Relaxed structures from a DFT study of these cases:
- diethylzinc adsorbed on a full inhibitor layer of aniline (bound by aniline + OH* → C6H6N* + H2O; 4.5 per nm²) on amorphous Al2O3 with 7.2 OH per nm²
- the reaction O-H* + ZnEt2 → O-ZnEt* + C2H6 (ZnEt2 = diethylzinc) at a full inhibitor layer of aniline (bound by aniline + OH* → C6H6N* + H2O; 4.5 per nm²) on amorphous Al2O3 with 7.2 OH per nm²
- the reaction [C6H6N]* + ZnEt2 → Et* + [C6H6N]ZnEt (ZnEt2 = diethylzinc) at a full inhibitor layer of aniline (bound by aniline + OH* → C6H6N* + H2O; 4.5 per nm²) on amorphous Al2O3 with 7.2 OH per nm²
- diethylzinc adsorbed on a full inhibitor layer of aniline (bound by aniline + OH* → C6H6N* + H2O; 4.5 per nm²), less one molecule per cell, on amorphous Al2O3 with 7.2 OH per nm²
- the reaction O-H* + ZnEt2 → O-ZnEt* + C2H6 (ZnEt2 = diethylzinc) at a full inhibitor layer of aniline (bound by aniline + OH* → C6H6N* + H2O; 4.5 per nm²), less one molecule per cell, on amorphous Al2O3 with 7.2 OH per nm²
- the reaction [C6H5N]H* + ZnEt2 → [C6H5N]ZnEt* + C2H6 (ZnEt2 = diethylzinc) at a full inhibitor layer of aniline (bound by aniline + OH* → C6H6N* + H2O; 4.5 per nm²), less one molecule per cell, on amorphous Al2O3 with 7.2 OH per nm²

They can include metastable forms and reference structures, such as a clean host or a free molecule. Learned potentials proposed many of the starting structures, and made any amorphous part.

A slab (Al36C34H49N5O56Zn), relaxed in r2SCAN+rVV10 with the first 52 atoms held:
181
Lattice="10.3634 0 0 -0.0736 10.699 0 0 0 32.5" pbc="T T F"
H 0.559 4.656 6
H 9.607 0.713 6.199
H 5.632 10.403 6.731
O 0.467 5.129 6.829
O 9.748 10.666 6.761
H 9.216 6.821 7.071
O 5.081 10.394 7.52
H 5.85 3.325 7.611
H 1.074 0.032 7.696
O 8.667 6.339 7.703
O 9.895 2.857 7.856
O 7.309 9.059 7.923
O 7.394 1.112 8.008
O 5.21 2.731 8.013
O 2.407 3.369 8.13
Al 9.449 4.684 8.081
Al 1.776 5.05 8.104
O 2.843 6.349 8.106
Al 8.641 10.293 8.097
O 1.708 0.529 8.281
Al 1.059 2.227 8.485
Al 5.694 1.061 8.626
O 7.882 4.029 8.639
O 9.609 8.793 8.656
Al 8.473 2.212 8.85
Al 5.698 9.097 8.78
Al 8.071 7.672 8.858
O 3.776 9.044 9.201
Al 3.864 3.176 9.336
O 0.419 4.942 9.326
O 9.387 0.712 9.424
Al 3.141 7.388 9.432
O 4.031 1.361 9.509
O 6.329 7.542 9.528
Al 2.936 10.63 9.5
O 5.972 10.427 9.972
Al 6.879 4.149 10.114
O 0.801 2.328 10.245
O 5.134 4.168 10.174
Al 10.305 8.272 10.16
O 1.593 7.613 10.329
O 9.011 7.104 10.36
O 7.605 2.534 10.503
O 2.728 4.054 10.619
Al 0.226 0.58 10.739
O 4.096 6.629 10.674
Al 0.954 4.024 10.781
O 1.936 10.629 10.955
O 7.274 5.504 11.122
Al 5.875 6.843 11.183
O 9.971 9.604 11.252
Al 4.009 4.947 11.604
Al 5.867 10.11 11.639
Al 8.895 5.932 11.711
O 10.072 4.554 11.956
Al 7.997 1.806 12.089
Al 1.993 7.284 12.082
O 9.72 1.312 12.208
O 6.367 8.459 12.216
O 4.381 10.557 12.507
O 6.871 0.531 12.593
O 2.493 5.663 12.57
O 5.243 5.955 12.614
O 0.286 7.428 12.664
Al 2.543 10.398 12.683
O 4.467 3.585 12.79
Al 10.097 9.125 12.902
O 7.571 3.112 13.149
O 2.745 8.546 13.068
O 2.316 1.42 13.333
O 8.635 5.926 13.515
O 0.875 10.24 13.53
Al 0.362 1.223 13.725
Al 3.512 2.54 13.818
Al 5.989 3.377 13.752
Al 9.738 4.349 13.825
Al 7.094 8.556 13.903
Al 5.408 0.24 14.027
O 8.841 8.579 13.976
Al 2.283 5.408 14.301
Al 5.16 6.179 14.31
O 0.263 2.891 14.353
O 5.091 1.921 14.496
O 0.583 5.519 14.543
Al 9.966 7.036 14.475
O 2.615 3.734 14.808
O 6.507 7.173 14.791
O 6.676 10.043 14.849
H 1.657 3.362 14.859
O 6.029 4.73 14.912
O 3.518 6.583 14.872
Al 2.876 8.341 14.948
O 3.996 9.913 14.918
O 9.409 0.884 14.977
Al 7.652 5.602 15.092
O 1.024 8.045 15.166
O 8.662 4.13 15.308
Al 8.107 0.055 15.825
Al 9.323 2.548 15.812
H 4.094 9.915 15.89
H 1.991 1.38 16.124
H 6.794 2.146 16.066
N 8.865 6.726 16.079
H 0.949 8.098 16.13
H 8.468 7.647 16.304
N 7.568 1.738 16.587
N 2.952 8.606 16.85
H 1.03 6.238 17.047
H 4.689 6.564 17.03
N 8.711 9.585 17.039
H 2.435 9.433 17.145
H 9.724 9.604 17.101
C 2.056 1.446 17.208
H 4.007 0.555 17.276
N 10.325 2.699 17.331
C 9.262 6.171 17.354
H 5.44 3.026 17.573
H 6.115 9.426 17.57
C 0.225 6.013 17.735
C 3.184 0.959 17.857
C 1.032 2.095 17.932
C 7.271 1.969 17.971
H 9.821 3.246 18.023
H 7.213 5.958 17.965
C 4.18 6.804 17.954
C 3.262 7.865 17.98
C 8.253 5.811 18.248
C 6.125 2.671 18.339
C 8.148 9.229 18.266
C 6.757 9.214 18.424
H 9.02 0.957 18.704
C 8.129 1.506 18.971
H 5.232 5.307 19.044
C 0.537 5.537 19.004
C 4.493 6.096 19.103
C 3.319 1.02 19.238
C 2.679 8.175 19.226
H 10.027 8.883 19.25
C 1.18 2.138 19.337
H 1.577 5.416 19.282
H 1.976 9.001 19.283
C 8.947 8.906 19.368
C 8.559 5.337 19.513
H 4.212 0.646 19.721
C 5.834 2.885 19.683
C 6.192 8.933 19.658
H 5.114 8.939 19.761
H 0.399 2.613 19.919
C 9.891 5.211 19.899
C 2.296 1.617 19.967
H 4.915 3.391 19.951
H 7.761 5.074 20.195
C 7.838 1.733 20.306
C 3.904 6.405 20.323
C 2.992 7.456 20.369
C 8.375 8.605 20.592
C 6.69 2.424 20.672
C 6.993 8.627 20.751
H 10.137 4.849 20.89
H 2.377 1.705 21.048
H 8.51 1.344 21.063
H 4.157 5.849 21.218
H 0.739 9.605 21.182
H 2.496 7.707 21.301
H 9.018 8.351 21.426
H 6.458 2.589 21.717
H 6.543 8.402 21.71
H 5.317 0.169 21.841
C 0.975 9.752 22.241
H 0.237 1.079 22.338
Zn 2.853 10.198 22.383
H 0.798 8.784 22.728
H 9.347 10.532 22.725
C 0.112 0.111 22.833
C 4.736 0.063 22.763
H 4.336 2.203 23.001
H 5.157 9.967 23.332
C 4.768 1.371 23.566
H 5.788 1.664 23.838
H 0.295 0.27 23.898
H 4.203 1.295 24.498

A slab (Al36C34H49N5O56Zn), relaxed in r2SCAN+rVV10 with the first 52 atoms held:
181
Lattice="10.3634 0 0 -0.0736 10.699 0 0 0 32.5" pbc="T T F"
H 0.559 4.656 6
H 9.607 0.713 6.199
H 5.632 10.403 6.731
O 0.467 5.129 6.829
O 9.748 10.666 6.761
H 9.216 6.821 7.071
O 5.081 10.394 7.52
H 5.85 3.325 7.611
H 1.074 0.032 7.696
O 8.667 6.339 7.703
O 9.895 2.857 7.856
O 7.309 9.059 7.923
O 7.394 1.112 8.008
O 5.21 2.731 8.013
O 2.407 3.369 8.13
Al 9.449 4.684 8.081
Al 1.776 5.05 8.104
O 2.843 6.349 8.106
Al 8.641 10.293 8.097
O 1.708 0.529 8.281
Al 1.059 2.227 8.485
Al 5.694 1.061 8.626
O 7.882 4.029 8.639
O 9.609 8.793 8.656
Al 8.473 2.212 8.85
Al 5.698 9.097 8.78
Al 8.071 7.672 8.858
O 3.776 9.044 9.201
Al 3.864 3.176 9.336
O 0.419 4.942 9.326
O 9.387 0.712 9.424
Al 3.141 7.388 9.432
O 4.031 1.361 9.509
O 6.329 7.542 9.528
Al 2.936 10.63 9.5
O 5.972 10.427 9.972
Al 6.879 4.149 10.114
O 0.801 2.328 10.245
O 5.134 4.168 10.174
Al 10.305 8.272 10.16
O 1.593 7.613 10.329
O 9.011 7.104 10.36
O 7.605 2.534 10.503
O 2.728 4.054 10.619
Al 0.226 0.58 10.739
O 4.096 6.629 10.674
Al 0.954 4.024 10.781
O 1.936 10.629 10.955
O 7.274 5.504 11.122
Al 5.875 6.843 11.183
O 9.971 9.604 11.252
Al 4.009 4.947 11.604
Al 5.868 10.111 11.639
Al 8.896 5.933 11.712
O 10.072 4.553 11.958
Al 7.998 1.805 12.089
Al 1.992 7.283 12.082
O 9.722 1.314 12.207
O 6.367 8.457 12.213
O 4.38 10.555 12.51
O 6.874 0.528 12.593
O 2.49 5.661 12.567
O 5.243 5.955 12.613
O 0.284 7.427 12.663
Al 2.54 10.397 12.684
O 4.468 3.584 12.785
Al 10.096 9.125 12.903
O 7.572 3.111 13.149
O 2.743 8.545 13.069
O 2.312 1.421 13.327
O 8.635 5.929 13.517
O 0.872 10.242 13.53
Al 0.357 1.224 13.727
Al 5.989 3.378 13.748
Al 3.51 2.539 13.809
Al 9.736 4.349 13.827
Al 7.092 8.55 13.898
Al 5.4 0.233 14.032
O 8.839 8.58 13.976
Al 2.281 5.406 14.298
Al 5.158 6.176 14.309
O 0.261 2.89 14.364
O 5.087 1.919 14.491
O 0.582 5.52 14.545
Al 9.967 7.037 14.476
H 1.648 3.359 14.846
O 2.61 3.73 14.799
O 6.506 7.17 14.79
O 6.67 10.031 14.849
O 6.028 4.728 14.909
O 3.516 6.578 14.865
Al 2.875 8.335 14.95
O 3.986 9.915 14.923
O 9.392 0.886 14.967
Al 7.649 5.607 15.094
O 1.021 8.051 15.161
O 8.658 4.134 15.307
Al 8.1 0.048 15.819
Al 9.299 2.546 15.812
H 4.086 9.92 15.895
H 6.77 2.117 15.98
H 1.998 1.502 16.121
N 8.868 6.732 16.085
H 0.933 8.128 16.122
H 8.484 7.655 16.316
N 7.525 1.735 16.547
N 2.962 8.57 16.849
H 4.705 6.519 17.007
N 8.743 9.607 17.047
H 1.028 6.315 17.114
H 9.751 9.71 17.117
C 2.01 1.437 17.205
H 2.456 9.398 17.161
H 3.976 0.585 17.264
N 10.262 2.648 17.356
H 5.31 2.979 17.377
C 9.255 6.151 17.351
H 6.176 9.161 17.543
C 3.116 0.896 17.848
C 0.213 6.015 17.761
C 0.945 1.991 17.946
C 7.134 1.967 17.906
H 7.198 5.846 17.897
C 4.202 6.759 17.935
C 3.281 7.818 17.97
H 9.737 3.15 18.067
C 5.943 2.632 18.191
C 8.236 5.715 18.199
C 8.199 9.261 18.284
C 6.815 9.096 18.422
H 8.859 1.016 18.76
C 7.933 1.531 18.964
H 5.265 5.264 19.019
C 0.51 5.46 19.002
C 4.528 6.054 19.083
C 3.18 0.794 19.232
C 2.712 8.126 19.222
H 1.545 5.356 19.303
H 2.009 8.95 19.286
H 10.078 9.248 19.333
C 1.025 1.874 19.353
C 8.525 5.147 19.429
C 9.003 9.122 19.423
C 5.538 2.816 19.508
H 4.051 0.369 19.711
H 4.585 3.288 19.708
H 5.18 8.748 19.75
C 6.253 8.859 19.666
C 9.851 5.023 19.834
H 0.209 2.271 19.946
C 2.11 1.281 19.975
H 7.719 4.787 20.057
C 7.53 1.731 20.276
C 3.956 6.368 20.311
C 3.052 7.424 20.367
C 6.327 2.369 20.559
C 8.432 8.889 20.664
H 10.09 4.565 20.788
C 7.052 8.759 20.799
H 2.127 1.211 21.058
H 8.156 1.359 21.08
H 4.228 5.822 21.206
H 2.601 7.705 21.311
H 9.075 8.835 21.535
H 6.002 2.504 21.582
H 0.464 7.252 21.659
H 6.603 8.587 21.77
H 6.546 5.399 21.875
H 1.304 5.019 22.455
Zn 8.768 6.289 22.661
C 0.238 6.915 22.676
C 6.989 5.551 22.865
C 1.272 5.88 23.129
H 7.597 3.474 23.188
H 2.289 6.29 23.157
H 0.298 7.805 23.315
H 6.354 6.295 23.359
C 6.981 4.241 23.664
H 5.974 3.823 23.769
H 1.058 5.498 24.129
H 7.373 4.381 24.674

A slab (Al36C34H49N5O56Zn), relaxed in r2SCAN+rVV10 with the first 52 atoms held:
181
Lattice="10.3634 0 0 -0.0736 10.699 0 0 0 32.5" pbc="T T F"
H 0.559 4.656 6
H 9.607 0.713 6.199
H 5.632 10.403 6.731
O 0.467 5.129 6.829
O 9.748 10.666 6.761
H 9.216 6.821 7.071
O 5.081 10.394 7.52
H 5.85 3.325 7.611
H 1.074 0.032 7.696
O 8.667 6.339 7.703
O 9.895 2.857 7.856
O 7.309 9.059 7.923
O 7.394 1.112 8.008
O 5.21 2.731 8.013
O 2.407 3.369 8.13
Al 9.449 4.684 8.081
Al 1.776 5.05 8.104
O 2.843 6.349 8.106
Al 8.641 10.293 8.097
O 1.708 0.529 8.281
Al 1.059 2.227 8.485
Al 5.694 1.061 8.626
O 7.882 4.029 8.639
O 9.609 8.793 8.656
Al 8.473 2.212 8.85
Al 5.698 9.097 8.78
Al 8.071 7.672 8.858
O 3.776 9.044 9.201
Al 3.864 3.176 9.336
O 0.419 4.942 9.326
O 9.387 0.712 9.424
Al 3.141 7.388 9.432
O 4.031 1.361 9.509
O 6.329 7.542 9.528
Al 2.936 10.63 9.5
O 5.972 10.427 9.972
Al 6.879 4.149 10.114
O 0.801 2.328 10.245
O 5.134 4.168 10.174
Al 10.305 8.272 10.16
O 1.593 7.613 10.329
O 9.011 7.104 10.36
O 7.605 2.534 10.503
O 2.728 4.054 10.619
Al 0.226 0.58 10.739
O 4.096 6.629 10.674
Al 0.954 4.024 10.781
O 1.936 10.629 10.955
O 7.274 5.504 11.122
Al 5.875 6.843 11.183
O 9.971 9.604 11.252
Al 4.009 4.947 11.604
Al 5.875 10.106 11.633
Al 8.897 5.935 11.707
O 10.08 4.569 11.955
Al 8.01 1.803 12.085
Al 2.006 7.268 12.094
O 9.724 1.29 12.214
O 6.378 8.458 12.212
O 4.391 10.555 12.493
O 6.883 0.527 12.581
O 2.506 5.649 12.61
O 5.239 5.967 12.613
O 4.464 3.57 12.75
O 0.293 7.429 12.665
Al 2.561 10.413 12.684
Al 10.111 9.132 12.901
O 2.758 8.546 13.061
O 7.593 3.1 13.162
O 2.332 1.439 13.378
O 8.654 5.941 13.519
O 0.897 10.243 13.519
Al 0.39 1.225 13.723
Al 5.986 3.393 13.693
Al 9.763 4.367 13.826
Al 3.506 2.601 13.875
Al 7.101 8.568 13.896
Al 5.421 0.258 14.002
O 8.85 8.597 13.978
O 0.174 2.87 14.315
Al 5.154 6.199 14.31
Al 2.315 5.347 14.355
O 5.127 1.936 14.46
Al 9.985 7.041 14.456
O 0.603 5.521 14.58
O 6.056 4.751 14.847
O 6.516 7.188 14.794
O 6.689 10.059 14.837
O 3.528 6.614 14.913
Al 2.88 8.352 14.934
O 4.009 9.911 14.904
O 2.836 3.802 14.968
O 9.478 0.824 15.054
Al 7.66 5.618 15.085
O 1.015 8.064 15.138
O 8.68 4.173 15.335
Al 9.307 2.547 15.727
Al 8.108 0.037 15.843
H 6.928 2.098 15.775
H 4.032 10.081 15.862
N 8.86 6.772 16.084
H 0.966 8.066 16.107
H 8.394 7.677 16.23
N 7.579 1.777 16.494
Zn 2.058 2.687 16.491
H 5.726 3.645 16.625
H 4.326 1.632 16.726
N 2.779 8.698 16.844
H 3.089 0.434 17.01
H 1.055 6.281 16.994
H 2.128 9.471 16.966
N 0.177 2.952 17.15
N 8.535 9.554 17.132
H 0.022 3.964 17.192
H 9.533 9.411 17.244
C 3.387 1.455 17.253
C 9.308 6.459 17.418
H 4.67 6.875 17.526
H 5.913 9.733 17.548
C 6.092 3.355 17.599
C 7.046 2.342 17.706
C 0.294 6.33 17.764
H 0.862 0.514 18.104
C 3.128 8.267 18.105
H 7.306 6.505 18.191
C 8.359 6.424 18.442
C 4.117 7.303 18.358
C 7.895 9.523 18.371
C 0.118 2.483 18.503
C 6.507 9.671 18.458
H 4.798 4.711 18.597
C 5.575 3.97 18.722
C 3.609 1.558 18.774
C 0.519 1.205 18.868
H 4.658 1.4 19.021
C 7.449 1.942 18.973
H 1.686 9.537 19.04
H 8.173 1.151 19.1
C 0.679 6.289 19.103
H 3.325 2.524 19.196
H 9.588 4.28 19.185
C 2.468 8.812 19.226
H 3.033 0.808 19.31
H 1.729 6.196 19.35
C 10.018 3.344 19.49
H 9.685 9.198 19.494
C 8.62 9.384 19.558
C 4.429 6.946 19.665
C 5.886 9.752 19.694
H 4.814 9.88 19.737
H 5.239 6.251 19.842
C 8.745 6.391 19.775
C 6.003 3.593 19.99
C 6.926 2.566 20.101
C 10.093 6.369 20.112
C 0.526 0.842 20.212
H 7.984 6.415 20.546
C 2.77 8.436 20.52
H 0.789 10.555 20.501
C 10.031 2.985 20.823
C 3.761 7.489 20.756
C 7.996 9.463 20.79
H 5.586 4.06 20.874
C 6.621 9.662 20.869
H 7.254 2.226 21.076
H 2.821 4.585 21.129
H 0.042 6.368 21.149
C 0.123 1.729 21.198
H 2.23 8.882 21.349
H 9.649 3.681 21.561
H 8.588 9.363 21.693
H 4.029 7.197 21.763
H 6.125 9.731 21.83
H 2.743 3.139 22.13
H 0.145 1.433 22.24
C 2.917 4.217 22.153
H 3.951 4.38 22.466
H 0.915 4.734 22.804
C 1.95 4.924 23.091
H 2.103 6.005 23.077
H 2.072 4.586 24.122

A slab (Al36C32H43N5O56Zn), relaxed in r2SCAN+rVV10 with the first 52 atoms held:
173
Lattice="10.3634 0 0 -0.0736 10.699 0 0 0 32.5" pbc="T T F"
H 0.559 4.656 6
H 9.607 0.713 6.199
H 5.632 10.403 6.731
O 0.467 5.129 6.829
O 9.748 10.666 6.761
H 9.216 6.821 7.071
O 5.081 10.394 7.52
H 5.85 3.325 7.611
H 1.074 0.032 7.696
O 8.667 6.339 7.703
O 9.895 2.857 7.856
O 7.309 9.059 7.923
O 7.394 1.112 8.008
O 5.21 2.731 8.013
O 2.407 3.369 8.13
Al 9.449 4.684 8.081
Al 1.776 5.05 8.104
O 2.843 6.349 8.106
Al 8.641 10.293 8.097
O 1.708 0.529 8.281
Al 1.059 2.227 8.485
Al 5.694 1.061 8.626
O 7.882 4.029 8.639
O 9.609 8.793 8.656
Al 8.473 2.212 8.85
Al 5.698 9.097 8.78
Al 8.071 7.672 8.858
O 3.776 9.044 9.201
Al 3.864 3.176 9.336
O 0.419 4.942 9.326
O 9.387 0.712 9.424
Al 3.141 7.388 9.432
O 4.031 1.361 9.509
O 6.329 7.542 9.528
Al 2.936 10.63 9.5
O 5.972 10.427 9.972
Al 6.879 4.149 10.114
O 0.801 2.328 10.245
O 5.134 4.168 10.174
Al 10.305 8.272 10.16
O 1.593 7.613 10.329
O 9.011 7.104 10.36
O 7.605 2.534 10.503
O 2.728 4.054 10.619
Al 0.226 0.58 10.739
O 4.096 6.629 10.674
Al 0.954 4.024 10.781
O 1.936 10.629 10.955
O 7.274 5.504 11.122
Al 5.875 6.843 11.183
O 9.971 9.604 11.252
Al 4.009 4.947 11.604
Al 5.875 10.106 11.633
Al 8.897 5.935 11.707
O 10.08 4.569 11.956
Al 8.01 1.803 12.085
Al 2.006 7.268 12.093
O 9.724 1.29 12.214
O 6.378 8.458 12.212
O 4.39 10.556 12.491
O 6.883 0.527 12.581
O 2.506 5.649 12.607
O 5.24 5.966 12.613
O 4.463 3.57 12.75
O 0.292 7.429 12.665
Al 2.56 10.414 12.684
Al 10.111 9.132 12.901
O 2.757 8.547 13.06
O 7.593 3.101 13.163
O 2.331 1.439 13.377
O 8.653 5.94 13.519
O 0.896 10.243 13.52
Al 0.388 1.225 13.725
Al 5.986 3.393 13.694
Al 9.763 4.367 13.827
Al 3.506 2.601 13.874
Al 7.101 8.568 13.896
Al 5.421 0.257 14
O 8.849 8.596 13.978
O 0.173 2.87 14.319
Al 5.155 6.196 14.31
Al 2.314 5.349 14.353
O 5.127 1.935 14.458
Al 9.985 7.041 14.456
O 0.603 5.521 14.579
O 6.056 4.749 14.849
O 6.516 7.187 14.794
O 6.688 10.06 14.837
O 3.529 6.613 14.91
Al 2.882 8.35 14.932
O 4.013 9.906 14.901
O 2.835 3.804 14.965
O 9.474 0.824 15.056
Al 7.66 5.617 15.084
O 1.017 8.064 15.139
O 8.681 4.174 15.337
Al 9.304 2.547 15.731
Al 8.104 0.039 15.845
H 6.922 2.101 15.777
H 4.04 10.072 15.859
N 8.86 6.773 16.082
H 0.97 8.06 16.108
H 8.392 7.676 16.231
N 7.575 1.78 16.495
Zn 2.048 2.702 16.49
H 5.694 3.623 16.635
H 4.309 1.63 16.691
N 2.792 8.686 16.843
H 3.055 0.441 16.939
H 1.054 6.282 16.995
H 2.136 9.451 16.982
N 8.53 9.556 17.135
C 3.373 1.447 17.219
N 0.166 2.946 17.162
H 0.003 3.956 17.219
H 9.528 9.409 17.239
C 9.306 6.455 17.415
H 4.724 6.89 17.492
C 6.068 3.336 17.607
H 5.912 9.755 17.582
C 7.042 2.341 17.708
C 0.291 6.328 17.763
H 0.846 0.487 18.08
C 3.156 8.243 18.096
H 7.301 6.488 18.181
C 4.165 7.295 18.331
C 8.353 6.409 18.436
C 7.901 9.524 18.38
C 0.131 2.462 18.511
C 6.515 9.681 18.484
H 4.743 4.656 18.615
C 3.61 1.491 18.741
C 5.538 3.932 18.735
C 0.529 1.176 18.856
H 4.666 1.352 18.969
C 7.462 1.951 18.974
H 8.201 1.173 19.095
C 0.673 6.283 19.103
H 1.694 9.47 19.053
H 3.063 0.701 19.249
H 3.304 2.428 19.209
H 9.643 4.264 19.23
C 2.493 8.76 19.227
H 1.721 6.186 19.352
C 10.067 3.319 19.517
H 9.702 9.182 19.481
C 4.489 6.926 19.632
C 8.638 9.374 19.558
C 5.909 9.752 19.727
H 5.315 6.246 19.794
C 8.736 6.374 19.77
H 4.838 9.882 19.783
C 5.977 3.562 20
C 6.931 2.561 20.106
C 10.083 6.356 20.109
C 0.566 0.805 20.197
H 7.973 6.39 20.539
C 2.806 8.371 20.515
H 0.825 10.513 20.472
C 3.814 7.438 20.733
C 10.118 2.955 20.848
C 8.028 9.447 20.797
H 5.55 4.014 20.888
C 6.656 9.65 20.894
H 7.274 2.229 21.078
H 0.028 6.347 21.148
C 0.203 1.689 21.201
H 2.259 8.795 21.351
H 9.78 3.655 21.604
H 4.092 7.139 21.736
H 8.631 9.34 21.694
H 6.17 9.712 21.86
H 0.254 1.386 22.239

A slab (Al36C34H49N5O56Zn), relaxed in r2SCAN+rVV10 with the first 52 atoms held:
181
Lattice="10.3634 0 0 -0.0736 10.699 0 0 0 32.5" pbc="T T F"
H 0.559 4.656 6
H 9.607 0.713 6.199
H 5.632 10.403 6.731
O 0.467 5.129 6.829
O 9.748 10.666 6.761
H 9.216 6.821 7.071
O 5.081 10.394 7.52
H 5.85 3.325 7.611
H 1.074 0.032 7.696
O 8.667 6.339 7.703
O 9.895 2.857 7.856
O 7.309 9.059 7.923
O 7.394 1.112 8.008
O 5.21 2.731 8.013
O 2.407 3.369 8.13
Al 9.449 4.684 8.081
Al 1.776 5.05 8.104
O 2.843 6.349 8.106
Al 8.641 10.293 8.097
O 1.708 0.529 8.281
Al 1.059 2.227 8.485
Al 5.694 1.061 8.626
O 7.882 4.029 8.639
O 9.609 8.793 8.656
Al 8.473 2.212 8.85
Al 5.698 9.097 8.78
Al 8.071 7.672 8.858
O 3.776 9.044 9.201
Al 3.864 3.176 9.336
O 0.419 4.942 9.326
O 9.387 0.712 9.424
Al 3.141 7.388 9.432
O 4.031 1.361 9.509
O 6.329 7.542 9.528
Al 2.936 10.63 9.5
O 5.972 10.427 9.972
Al 6.879 4.149 10.114
O 0.801 2.328 10.245
O 5.134 4.168 10.174
Al 10.305 8.272 10.16
O 1.593 7.613 10.329
O 9.011 7.104 10.36
O 7.605 2.534 10.503
O 2.728 4.054 10.619
Al 0.226 0.58 10.739
O 4.096 6.629 10.674
Al 0.954 4.024 10.781
O 1.936 10.629 10.955
O 7.274 5.504 11.122
Al 5.875 6.843 11.183
O 9.971 9.604 11.252
Al 4.009 4.947 11.604
Al 5.883 10.109 11.636
Al 8.895 5.933 11.71
O 10.046 4.551 11.934
Al 8.014 1.815 12.08
Al 1.987 7.266 12.082
O 9.723 1.293 12.235
O 6.388 8.465 12.224
O 4.397 10.533 12.506
O 6.876 0.554 12.577
O 2.5 5.659 12.572
O 5.244 5.954 12.615
O 0.266 7.411 12.647
O 4.529 3.532 12.708
Al 2.554 10.391 12.683
Al 10.094 9.109 12.896
O 7.637 3.144 13.139
O 2.728 8.546 13.059
O 2.377 1.366 13.393
O 8.622 5.904 13.535
O 0.853 10.23 13.548
Al 0.379 1.209 13.745
Al 6.019 3.372 13.699
Al 3.54 2.573 13.813
Al 9.681 4.306 13.814
Al 7.094 8.561 13.921
Al 5.428 0.248 14.007
O 8.845 8.573 13.985
O 0.443 2.947 14.132
Al 2.298 5.358 14.315
Al 5.159 6.169 14.313
O 5.138 1.924 14.479
H 1.338 3.268 14.503
O 0.573 5.497 14.505
Al 9.976 7.006 14.459
O 2.745 3.764 14.78
O 6.489 7.182 14.803
O 6.735 10.102 14.838
O 6.053 4.714 14.885
O 3.525 6.585 14.875
Al 2.891 8.314 14.925
O 4.076 9.829 14.917
O 9.493 1.073 15.118
Al 7.671 5.545 15.099
O 1.027 8.021 15.135
O 8.69 4.047 15.345
Al 8.132 0.16 15.814
H 7.08 2.334 15.949
H 4.142 9.896 15.886
H 1.597 1.469 16.097
N 8.813 6.757 16.081
H 8.389 7.69 16.145
H 0.994 8.028 16.102
Al 9.499 2.604 16.309
H 4 1.208 16.5
H 0.333 4.79 16.564
N 7.556 1.816 16.688
H 5.446 3.419 16.846
N 2.875 8.555 16.849
H 9.626 9.452 17.047
N 8.618 9.572 17.01
C 1.939 1.131 17.065
H 4.906 6.799 17.075
H 2.304 9.346 17.135
H 2.518 3.716 17.248
C 0.353 3.924 17.219
C 3.299 0.979 17.294
C 9.006 6.414 17.465
H 6.033 9.261 17.513
H 7.053 5.523 17.594
H 0.649 7.178 17.696
C 5.762 3.035 17.811
C 6.848 2.152 17.877
C 1.704 3.948 17.935
N 10.019 1.385 17.951
H 9.96 4.198 17.986
C 4.345 6.968 17.987
C 3.27 7.871 17.979
H 9.458 0.543 18.052
C 1.029 1 18.113
C 7.965 5.774 18.134
C 10.152 6.731 18.183
C 8.045 9.36 18.265
H 1.902 4.946 18.352
C 6.657 9.267 18.403
C 3.773 0.617 18.544
H 4.834 0.51 18.714
H 1.786 3.252 18.776
H 4.166 3.993 18.844
C 5.045 3.374 18.946
C 7.192 1.647 19.143
H 5.62 5.736 19.144
H 7.893 0.83 19.242
C 4.756 6.374 19.165
C 2.631 8.096 19.215
H 1.787 8.773 19.236
H 9.908 9.341 19.337
C 1.52 0.624 19.371
C 8.829 9.307 19.43
C 8.063 5.441 19.478
C 10.247 6.421 19.531
C 2.876 0.431 19.584
Zn 9.626 2.411 19.556
H 5.003 9.098 19.74
C 6.079 9.172 19.66
H 7.254 4.916 19.972
H 0.789 6.665 20.065
H 0.826 0.512 20.2
C 5.42 2.906 20.2
C 9.205 5.786 20.186
C 6.493 2.035 20.286
C 4.119 6.606 20.377
C 3.046 7.487 20.388
H 3.235 0.146 20.566
C 8.244 9.2 20.682
C 6.86 9.147 20.809
H 4.853 3.183 21.081
H 6.786 1.606 21.238
H 9.286 5.556 21.24
H 1.032 4.337 21.294
H 4.473 6.137 21.288
H 2.525 7.707 21.315
C 9.842 2.805 21.437
H 1.655 2.718 21.535
H 8.878 9.151 21.561
C 0.841 3.393 21.81
H 9.023 3.447 21.768
H 6.396 9.058 21.783
H 9.695 1.844 21.947
H 0.923 3.582 22.886
